[rev-vdW-DF2] single P-for-Si substitution 4.6 Å deep in the Si/Ti-terminated C54-TiSi2(131) slab, axis convention a < b < c: vertical offset of P above the highest atoms of the clean substrate = -4.56 angstrom, off-site relaxation distance of phosphorus = 0.03 angstrom, minimum P–Ti interatomic distance = 2.50 angstrom, minimum P–Si interatomic distance = 2.55 angstrom, Bader charge of the phosphorus atom = -1.05 e, largest host-lattice atomic displacement u_max = 0.07 angstrom
[r2SCAN+rVV10] amorphous SiO2, one Ar atom, at one cell's bottleneck, in a ring of 7 Si and 7 O atoms, centred 2.2 Å from the nearest atom of the undisturbed glass, closest contact Ar to O 2.57 Å, at the transition state (remark: a learned potential made the glass): argon partial charge from Bader analysis = -0.01 e, displacement of the most displaced atom of the amorphous host = 0.39 angstrom, E_strain (glass) = 0.46 eV
[r2SCAN] Rh (Fm-3m), four-layer hexagonal inclusion on (111), both interfaces combined (remark: not checked against measurements): fault energy per unit area = 519 mJ/m², unrelaxed fault energy = 521 mJ/m²
[r2SCAN-D4//ωB97X-D3(BJ)] unimolecular decomposition of RuF2Cl2(g) to RuF2Cl(g) and Cl(g) (remark: not checked against measurements; a ground state's spin is unsure): bond dissociation energy (BDE) at 0 K = 2.50 eV
[CCSD(T)//ωB97X-D3(BJ)] the gas-phase dissociation VOCl2 → VCl2 + O (remark: not checked against measurements; some of this molecule's thresholds have a large triples correction): bond dissociation energy (BDE) at 0 K = 6.07 eV
[LAK on r2SCAN geometries] InGaZnO4 quenched into the amorphous state at 3 K ps⁻¹, In atom (neighbours O at 2.06, 2.11, 2.13, 2.20, 2.26 and 2.39 Å; nearest metal In at 3.07 Å; 5.12 Å from the defect) at an O vacancy (charge +1; the missing O was bonded to 1 In, 1 Ga and 2 Zn; nearest metals Ga at 1.8 Å, Zn at 2.1 Å, Zn at 2.5 Å, In at 2.6 Å and Ga at 3.5 Å) (remark: not checked against measurements; a learned potential made the glass; it may ionize in a larger cell; the isotropic part lacks core polarization; this form is never the stable one in HSE06): isotropic hyperfine parameter a for In-115 = 82.0 MHz, smallest-magnitude principal value of the ¹¹⁵In hyperfine tensor = 80.0 MHz, ¹¹⁵In HFCC (intermediate-magnitude principal component) = 80.0 MHz, largest-magnitude principal value of the ¹¹⁵In hyperfine tensor = 87.0 MHz
[r2SCAN + Landauer transport] Sc solute at the Ir Σ5(210)[001] STGB (fcc), replacing Ir, 1.21 solute atoms per nm² (remark: this method missed its lab check on pure metals' clean boundaries; may not be converged): ΔRA relative to the clean boundary = 0.070 fΩ m², Sharvin-corrected specific resistance = 0.525 fΩ m², mean electron reflectance = 51.9 %, conductance per area from the Landauer formula = 0.9874 ×10¹⁵ S/m²
[DD-PBE0 on HSE06 geometries] Si-I, vanadium substitutional, charge 0, spin 1/2, about D2d symmetry, nucleus: V with 4 Si at 2.45 to 2.46 Å, part of the defect and with the most spin (remark: transition-metal guests' couplings missed their lab check; the ground state is unsure; sensitive to the k-mesh; the orbital term is left out, and may be large): A_iso(⁵¹V) = -28.3 MHz, b(⁵¹V) (A_∥ = a + 2b) = -73.1 MHz